the reaction C2H6* → C2H5* + H* on Al-terminated Al3Ta(110) | rev-vdW-DF2 | C-H separation at the saddle point for the dissociating bond 1.64 Å | modulus of the imaginary harmonic frequency of the transition structure on a rigid slab 1138 1/cm | net atomic Bader charges summed over the adsorbate in the transition state -0.98 e | ZPE difference between transition state and initial state -0.18 eV
polar o-ZrO2 with 3.12% of the cations replaced by Mn and 1.56% of the O sites left vacant as compensation, zero stress, single Zr31MnO63 SQS cell, homogeneous polarization switching with polar and spacer layers interchanged | DFT-r2SCAN (remark: not checked against measurements) | polarization reversal barrier 40.5 meV per formula unit | energy of the switched state relative to the initial state, with the dopant sites unchanged 17.3 meV per formula unit | spontaneous polarization Ps (half the switched charge along c) 48.2 μC/cm2
excess hydrogen atom in a-Ni50Zr50, single-cell value without ZPE, topmost saddle of the optimal percolation path, neighbors Zr (1.93 Å), Zr (1.96 Å), Zr (1.97 Å) | DFT-r2SCAN (remark: this method missed its lab check on diffusion barriers; for H in metallic glasses such barriers are mostly above the measured ones; a learned potential made the glass) | permeability activation energy EΦ per atom referenced to H2(g) -0.13 eV | activation energy for diffusion 0.79 eV
atomic Ni adlayer on Si-terminated NiSi2(111), surface cell area 1.15 nm² | rev-vdW-DF2 (remark: not checked against measurements; the surface itself rearranges; may be far too high, as forms that rebuild the surface were set aside) | mean formation energy per adsorbate at 23.4 per nm², against Ni(s) -0.02 eV
gaseous MoI2, name: molybdenum diiodide | ωB97M-V//ωB97X-D3(BJ) (remark: not checked against measurements; probably a little low, as the bonds to iodine come out too short) | EA_v 2.21 eV | anion vertical detachment energy 2.97 eV
gas-phase reaction SnCp2 + H2O → SnCp(OH) + CpH | transition-state theory on CCSD(T)//PBE0-D3(BJ) (remark: not checked against measurements; the barrier from the reactants' complex may be much higher) | log10 of the reaction frequency per molecule (s⁻¹) in 100 Pa of co-reactant at 200 °C -3.6 | log10 of the reaction frequency per molecule (s⁻¹) in 100 Pa of co-reactant at 300 °C -2.5 | log10 of the reaction frequency per molecule (s⁻¹) in 100 Pa of co-reactant at 400 °C -1.7
substitutional fluorine impurity (F_O) in amorphous InGaZnO4, O site, d(In–O) = 2.05, 2.06, 2.12 Å in the defect-free cell | DD-PBE0 (remark: a learned potential made the glass; not checked against measurements; one site in one model; includes a lasting rearrangement of the glass) | (+/-) transition level below the conduction band -0.77 eV
the gas-phase dissociative ionization e⁻ + InF2Cl → InFCl⁺ + F + 2 e⁻ | ωB97M-V//ωB97X-D3(BJ) (remark: not checked against measurements) | reaction threshold energy from thermochemistry at 0 K 12.92 eV
Mg-Cu compound MgCu2 (Fd-3m) | DFT-PBEsol (remark: not checked against measurements) | Sharvin conductance per unit area through the (001) plane 0.910 ×10¹⁵ S/m² | Sharvin conductance per unit area through the (110) plane 0.949 ×10¹⁵ S/m² | Sharvin conductance per unit area through the (111) plane 0.893 ×10¹⁵ S/m² | orientation-averaged ballistic conductance per unit area 0.927 ×10¹⁵ S/m²
alpha-Ti2Be17, r2SCAN-relaxed structure | PBEsol + Boltzmann transport with a constant mean free path (remark: not checked against measurements) | Δρ⊥/ρ0 (orbital, averaged over three axes, Bλ = 100 T·nm) 2.9 % | Δρ⊥/ρ0 (orbital, averaged over three axes, Bλ = 1000 T·nm) 58 % | ordinary (orbital) longitudinal magnetoresistance averaged over three axes at a field–mean-free-path product of 100 T nm 1.5 % | ordinary (orbital) longitudinal magnetoresistance averaged over three axes at a field–mean-free-path product of 1000 T nm 27 %
gaseous YCp, name: (cyclopentadienyl)yttrium | ωB97M-V without VV10//ωB97X-D3(BJ) (remark: not checked against measurements; a ground state's spin is unsure) | α_iso (static, electronic) 26.6 Å³
tetragonal (P42/nmc) Hf0.5Zr0.5O2 with Fe on 6.25% of the cation sites and compensating vacancies on 1.56% of the O sites, stress-free, one quasi-random Hf15Zr15Fe2O63 cell | DFT-HSE06 (remark: the same calculation in r2SCAN+rVV10 missed its lab check; the tetragonal cell is distorted, and is tetragonal only on average; the cell is held, and may deform if free; linear only in small fields; functionals disagree widely) | orientationally averaged static dielectric constant, clamped cell 36.2 | ε_min^S (static, smallest principal value) 18.8 | intermediate principal static dielectric constant at constant strain 36.9 | ε_max^S (static, largest principal value) 53.0
amorphous In-Ga-Zn-O (In:Ga:Zn = 1:1:4), O atom (neighbours Ga at 1.83 Å (which has 3 O), Zn at 1.94 Å (4 O), Zn at 1.99 Å (4 O), In at 2.53 Å (5 O); 2.96 Å from the defect) at an O vacancy (charge +1; the missing O was bonded to 1 Ga and 2 Zn; nearest metals Ga at 1.7 Å, Zn at 1.9 Å, Zn at 2.8 Å, Ga at 3.3 Å and Zn at 3.4 Å) | DFT-r2SCAN (remark: not checked against measurements; a learned potential made the glass; this form is never the stable one in HSE06) | ¹⁷O isotropic hyperfine coupling constant -26.8 MHz | smallest-magnitude principal value of the ¹⁷O hyperfine tensor -14.8 MHz | ¹⁷O hyperfine tensor eigenvalue of second-largest magnitude -15.0 MHz | ¹⁷O hyperfine tensor eigenvalue of greatest magnitude -50.6 MHz
4H-SiC (P63mc), interstitial N next to interstitial N, 4H polytype, charge 0, C1 symmetry, local vibrational mode: the highest of 5 found about its light atoms, shared by the defect's N and N | DFT-r2SCAN | fraction of the mode's kinetic energy on the defect N atom that is closer to its nearest C 0.59 | proportion of the vibrational mode's kinetic energy carried by the defect N with the larger separation from its closest C 0.19 | fraction of the mode's kinetic energy on a C atom 1.43 Å from the defect's N atom 0.10 | fraction of the mode's kinetic energy on a Si atom 1.65 Å from the defect's N atom 0.05 | fraction of the mode's kinetic energy on a C atom 1.46 Å from the defect's N atom 0.04 | fraction of the mode's kinetic energy on a Si atom 1.66 Å from the defect's N atom 0.02
monoclinic HfO2 (P21/c), Hf-site Ti, charge +1, spin 1/2, about C1 symmetry, nucleus: Ti with 7 O at 1.88 to 2.24 Å, part of the defect, 2.07 Å from the atom with the most spin | DD-PBE0 on HSE06 geometries (remark: transition-metal guests' couplings missed their lab check; the orbital term is left out, and may be large) | dipolar hyperfine constant T for ⁴⁷Ti (A∥ = a_iso + 2T) -0.27 MHz
rutile SnO2 (P42/mnm), interstitial Ru | r2SCAN with HSE06 band edges (remark: a lower state may be missing; an unsure finite-size correction) | E_ZPL (hole capture, initial charge +2) 1.76 eV | structural relaxation energy after a defect of charge +2 captures a hole 0.84 eV | average phonon energy for hole capture in charge state +2 61 meV | lower bound on the Huang–Rhys factor S for hole capture in charge state +2 13.7 | ΔEb (classical, nonradiative hole capture, q = +2) 0.25 eV | luminescence band width at 300 K for capture of a hole by the defect with charge +2 0.59 eV
clean (110) surface of NiAl, surface Al atom (bonded to 6 Ni and 4 Al, and to Br of the adsorbate; 0.1 Å above the adsorbate-free surface's top heavy atom; one of 2 alike) beside reacted SiBr4 (split into Br3Si (on Al and Ni) and Br (on Al and Ni)), θ = 1.08 nm⁻² | r2SCAN+rVV10 (remark: other products may be lower) | d_min(Al–Ni) 2.45 Å | maximum Al–Ni bond length 2.58 Å | min. Al-Al bond distance 2.88 Å | longest Al–Al bond length 2.97 Å | aluminum–bromine bond distance to the adsorbate 2.80 Å
hydrogen interstitial in the subsurface region of tetragonal WSi2(112) (Si-terminated), 8 H* per cell, areal density 9.7 nm⁻², weakest-binding one moved to its minimum-energy site in the first 2.15 Å under the surface, other H* staying adsorbed | rev-vdW-DF2 | greatest distance moved by a host atom under the combined influence of the cell's H atoms 0.54 Å | host deformation energy E_def (per cell, all H atoms combined) 0.77 eV
Si, substitutional Re, spin state with total moment 1 μB for defect charge 0 and 0 μB for defect charge -1 | DD-r2SCAN (remark: such values missed their lab check) | emission FWHM at 0 K for electron capture in charge state 0 0.10 eV | luminescence band width at 0 K for capture of a hole by the defect with charge -1 0.10 eV
Ta-site Cu in amorphous Ta50N32O18, avg. over sites | DFT-r2SCAN (remark: not checked against measurements; a learned potential made the glass; sites were chosen for an easy hop of the host's atom) | vacancy binding energy, Eb, with a neighbouring Ta vacancy (positive if attractive) -0.36 eV
Si2N2O (Cmc21), Ti on Si's site, in its lowest form at each charge | DFT-HSE06 (remark: not checked against measurements) | minimum principal component of the elastic dipole tensor for q = 0 (positive = expansive) 4.6 eV | intermediate eigenvalue of the elastic dipole tensor in charge state 0 (positive for lattice expansion) 8.7 eV | highest principal component of the elastic dipole tensor, P_max (charge state 0, positive for expansion of the host) 10.1 eV
indium arsenide InAs (P63mc), [0001](10-10) slip, interplanar spacing 2.49 Å at the slip plane | DFT-r2SCAN (remark: not checked against measurements; the true top may lie between two points) | γ_usf with in-plane atomic positions held fixed and relaxation along the plane normal 1219 mJ/m² | normalised shear displacement at the peak of the γ-line, out-of-plane relaxation only 0.27 | τ_max (relaxed only along the normal) 9.31 GPa
polar orthorhombic (Pca21) HfO2 with Bi on 6.25% of the cation sites and compensating vacancies on 1.56% of the O sites, stress-free, one quasi-random Hf30Bi2O63 cell, uniform polarization reversal through the tetragonal structure | r2SCAN+rVV10 (remark: not checked against measurements; the tetragonal structure is distorted) | polarization reversal barrier 87.0 meV per formula unit | energy of the switched state relative to the initial state, with the dopant sites unchanged 48.0 meV per formula unit | spontaneous polarization Ps (half the switched charge along c) 48.2 μC/cm2
amorphous In-Ga mixed oxide with a molar In-to-Ga ratio of 1:2, Ga atom (bonded to 5 O; 3.89 Å from the defect) at interstitial H (charge -1; as H on metal; nearest metals Ga at 1.5 Å, Ga at 2.2 Å, Ga at 2.8 Å, Ga at 3.1 Å and Ga at 3.7 Å) | DFT-r2SCAN (remark: not checked against measurements; a learned potential made the glass; usually not the lowest form at this charge; includes a lasting rearrangement of the glass; without the cell's charged background, about 0.2 eV higher per unit of positive charge; with the core hole its sign may differ) | initial-state contribution to the Ga 1s binding energy shift from the average over Ga atoms in the defect-free film -0.20 eV | ΔEB(Ga 1s, initial state) with respect to the same site in the defect-free cell -0.03 eV
gaseous carbonyl fluoride (COF2), O atom (bonded to C), isolated-molecule calculation | r2SCAN+rVV10 | d(O–C) 1.17 Å
dissociation of AlF(NH2)2⁺ into AlF(NH2)⁺ and NH2 in the gas phase | ωB97M-V//ωB97X-D3(BJ) (remark: not checked against measurements) | energy change on dissociation at 0 K 2.60 eV
ZrO2 in the polar orthorhombic Pca2_1 structure with La replacing 12.5% and Ge replacing 6.25% of the cations, charge-balanced by vacancies on 3.12% of the O sites, σ = 0, single SQS configuration, Zr26La4Ge2O62 | DFT-HSE06 (remark: not checked against measurements; the polar phase is strongly distorted; a more distorted form of the stress-free polar phase is lower) | tr(ε∞)/3 4.48
P-substituted 2H-MoSe2 (P63/mmc, 6.25% of the Se sublattice, 2.0×10²¹ dopants/cm³), bulk layered host at its undoped r2SCAN+rVV10 lattice constants, regularly spaced neutral dopants, without spin-orbit effects | HSE06 on r2SCAN+rVV10 geometries (remark: not checked against measurements) | calculated EC − EV of the undoped host 1.388 eV
Ru (P63/mmc), V substituting for Ru at an ⟨a⟩-type edge dislocation on the prismatic plane, dislocation with 1/3⟨11-20⟩ Burgers vector on the (1-100) slip plane, line sense along [0001], supercell length 8.5 Å per defect along the line | RPBE on PBEsol geometries (remark: the same calculation in r2SCAN missed its lab check in other metals) | defect–dislocation binding energy, positive for attraction 0.47 eV
the reaction OH* → H* + O* on Ir(111) precovered with 9.7 O per nm², 1.03 nm² cell | rev-vdW-DF2 (remark: this method missed its lab check on clean surfaces' barriers; the barrier may be too high, as the path starts above the reactants' lowest state; the layer rearranges into a higher form than its reference, and a lower one may exist; the search may have missed a lower arrangement of the layer) | coverage-induced shift of the transition-state energy from its clean-surface value, both relative to the gas phase 1.25 eV
gas-phase dissociation SiH2(SMe)⁻ → SiH(SMe) + H⁻ | ωB97M-V//ωB97X-D3(BJ) (remark: not checked against measurements) | energy change on dissociation at 0 K 3.09 eV
Si2H6 adsorbed on the Si-terminated NbSi2(10-12) surface | rev-vdW-DF2 (remark: some starts fell apart, so it may be short-lived) | change in zero-point energy upon adsorption -0.03 eV | Bader net charge Q_ads -0.51 e | change in work function due to adsorption of one adsorbate per 1.53 nm² -0.12 eV | highest-frequency harmonic mode of the adsorbate 2152 1/cm